Simulation summary

| crystal | symmetry | system | functional | remark | result |
|---|---|---|---|---|---|
| monoclinic vanadium nickel selenide VNi2Se6 | C2/m | - | r²SCAN+rVV10 | - | density of states within about 0.2 eV of the Fermi energy 0.383 states/eV per atom; spin polarisation in the vicinity of the Fermi level 44.33 %; maximum local spin moment 1.579 μ_B |
| hexagonal GdRhGa intermetallic | P-62m | lattice parameters set to LaRhGa values | BEEF-vdW | - | density of states within about 0.2 eV of the Fermi energy 0.799 states/eV per atom; spin polarisation in the vicinity of the Fermi level -4.71 %; maximum local spin moment 6.775 μ_B |
| rhombohedral Sn5SiC4 | R3m | external pressure of 4 GPa | rev-vdW-DF2 | doubtful: the k-mesh, or the interpolation on it, may be too coarse | density of states within about 0.2 eV of the Fermi energy 0.381 states/eV per atom |
| trigonal SrHg5Bi4 intermetallic | P-3m1 | - | GGA-PBEsol | - | density of states within about 0.2 eV of the Fermi energy 0.360 states/eV per atom |
| Mn2Fe3Sn3 | Pmmm | on the lattice of Mn2Fe3Ga3 | GGA-PBEsol | - | density of states within about 0.2 eV of the Fermi energy 0.751 states/eV per atom; spin polarisation in the vicinity of the Fermi level -47.82 %; maximum local spin moment 2.245 μ_B |
| tetragonal Hf2ZnAl intermetallic | P4/mmm | - | r²SCAN | - | density of states within about 0.2 eV of the Fermi energy 0.755 states/eV per atom; ⟨v_F⟩ 3.813 10⁵ m/s; relative total energy (Pmmm phase taken as zero) -4.52 meV atom⁻¹ |
| tetragonal platinum cadmium silicide Pt5CdSi | P4/mmm | - | LDA | - | density of states within about 0.2 eV of the Fermi energy 0.627 states/eV per atom |
| orthorhombic NiCu5 intermetallic | Cmmm | - | vdW-DF2 | - | density of states within about 0.2 eV of the Fermi energy 0.387 states/eV per atom |
| TiAl3-type Pd3In | I4/mmm | (001) in-plane biaxial strain of -3% | MS-B86bl | - | density of states within about 0.2 eV of the Fermi energy 0.570 states/eV per atom; ⟨v_F⟩ 5.245 10⁵ m/s; E_strain 11.68 meV atom⁻¹; direction-averaged in-plane stress σ_ip (positive for tension) -3.692 GPa |
| trigonal Fe3Co3Cu4 intermetallic | P3m1 | - | GGA-PBEsol | - | density of states within about 0.2 eV of the Fermi energy 0.824 states/eV per atom; spin polarisation in the vicinity of the Fermi level -33.55 %; maximum local spin moment 2.272 μ_B |
| cubic PtAg3 intermetallic | Pm-3m | - | HSE | - | density of states within about 0.2 eV of the Fermi energy 0.220 states/eV per atom; ⟨v_F⟩ 10.51 10⁵ m/s; Voigt–Reuss–Hill shear modulus 39.66 GPa; Hill-averaged Young's modulus 107.5 GPa; relative total energy (I4/mmm phase taken as zero) -6.16 meV atom⁻¹; Poisson's ratio ν_H in the Hill approximation 0.355 |
| tetragonal Ir2AgZn5 intermetallic | I4/mmm | uniaxially strained by +0.5% along [100] | r²SCAN | - | density of states within about 0.2 eV of the Fermi energy 0.385 states/eV per atom; E_strain 0.244 meV atom⁻¹; applied uniaxial stress (σ > 0 for tension) 0.845 GPa |
| RhAs | P63/mmc | on the lattice of CoAs | rSCAN | - | density of states within about 0.2 eV of the Fermi energy 0.407 states/eV per atom; ⟨v_F⟩ 7.929 10⁵ m/s |
| tetragonal aluminum bismuth telluride Al3BiTe2 | I4/mmm | - | HSE | - | density of states within about 0.2 eV of the Fermi energy 0.264 states/eV per atom |
| orthorhombic barium osmium nitride BaOsN3 | Pmc2_1 | - | LAK | - | density of states within about 0.2 eV of the Fermi energy 0.169 states/eV per atom |
| hexagonal WNi7 intermetallic | P-6m2 | uniaxially strained by -3% along [1-100] | GGA-PBEsol | - | density of states within about 0.2 eV of the Fermi energy 0.987 states/eV per atom; E_strain 9.281 meV atom⁻¹; applied uniaxial stress (σ > 0 for tension) -8.946 GPa |